Simulation summary

compound  system  theory  remark  result
amorphous InGaZnO4  Zn atom (bonded to 5 O; 2.72 Å from the defect) at interstitial H (charge +1; as a hydroxyl; nearest metals Ga at 2.4 Å, Ga at 2.5 Å, Zn at 2.7 Å, Ga at 3.0 Å and Ga at 3.1 Å)  r²SCAN  such values missed their lab check; a learned potential made the glass  QCC C_Q for Zn-67 11.3 MHz; asymmetry ηQ of the quadrupole coupling tensor 0.54
amorphous In-Ga-Zn oxide (In:Ga:Zn = 1:1:2)  Zn atom (bonded to 4 O at 1.95 to 1.99 Å), defect-free, quenched sample 2  r2SCAN with semicore states  such values missed their lab check; a learned potential made the glass  QCC C_Q for Zn-67 -14.5 MHz
a-InGaZnO (In:Ga:Zn = 1:1:4)  Zn atom (bonded to 4 O; 3.90 Å from the defect) at an O vacancy holding two H (charge 0; as two H on metals; the missing O was bonded to 2 Ga and 1 Zn; nearest metals Zn at 1.9 Å, Ga at 1.9 Å, Ga at 2.1 Å, Ga at 3.0 Å and Ga at 3.1 Å)  HSE06 on r2SCAN geometries  such values missed their lab check; a learned potential made the glass; includes a lasting rearrangement of the glass; the sign means little, as η is near 1  QCC C_Q for Zn-67 -10.0 MHz
amorphous ternary oxide containing indium and zinc in a mole ratio of 1 to 3  Zn atom (bonded to 4 O; 2.39 Å from the defect) at interstitial H (charge +1; as a hydroxyl; nearest metals Zn at 2.4 Å, Zn at 2.4 Å, Zn at 2.4 Å, In at 2.5 Å and In at 2.7 Å)  r²SCAN  such values missed their lab check; a learned potential made the glass; the sign means little, as η is near 1  QCC C_Q for Zn-67 -22.5 MHz; asymmetry ηQ of the quadrupole coupling tensor 0.93
a-InGaZnO (In:Ga:Zn = 3:1:2)  Zn atom (bonded to 4 O; 3.42 Å from the defect) at an O vacancy (charge +2; the missing O was bonded to 3 In and 1 Zn; nearest metals In at 2.4 Å, In at 2.4 Å, In at 2.4 Å, Zn at 2.9 Å and In at 3.2 Å)  LAK on r2SCAN geometries  such values missed their lab check; a learned potential made the glass  QCC C_Q for Zn-67 34.3 MHz
a-InGaZnO (In:Ga:Zn = 4:1:1)  Zn atom (bonded to 4 O at 1.92 to 2.04 Å), non-defective cell, melt-quench realization 1  r²SCAN  such values missed their lab check; a learned potential made the glass  QCC C_Q for Zn-67 -16.8 MHz; asymmetry ηQ of the quadrupole coupling tensor 0.58
a-InGaZnO (In:Ga:Zn = 1:3:6)  Zn atom (bonded to 5 O; 3.31 Å from the defect) at an O vacancy (charge 0; the missing O was bonded to 1 In, 1 Ga and 1 Zn; nearest metals Ga at 1.7 Å, In at 1.8 Å, Zn at 2.5 Å, Zn at 3.3 Å and Zn at 3.5 Å)  LAK on r2SCAN geometries  such values missed their lab check; a learned potential made the glass; the sign means little, as η is near 1  QCC C_Q for Zn-67 22.3 MHz
a-InGaZnO (In:Ga:Zn = 1:3:2)  Zn atom (bonded to 5 O; 3.60 Å from the defect) at an O vacancy holding one H (charge -1; as H on metal; the missing O was bonded to 2 Ga and 1 Zn; nearest metals Zn at 1.2 Å, Ga at 1.8 Å, Ga at 2.2 Å, Zn at 3.1 Å and Zn at 3.6 Å)  HSE06 on r2SCAN geometries  such values missed their lab check; a learned potential made the glass; metals trap two of the electrons, and in HSE06 such forms are almost never as stable as charge +1; includes a lasting rearrangement of the glass; the sign means little, as η is near 1  QCC C_Q for Zn-67 -14.0 MHz
a-InGaZnO (In:Ga:Zn = 4:2:3)  Zn atom (bonded to 4 O at 1.86 to 2.12 Å), non-defective cell, melt-quench realization 4  r²SCAN  such values missed their lab check; a learned potential made the glass  QCC C_Q for Zn-67 -30.1 MHz; asymmetry ηQ of the quadrupole coupling tensor 0.79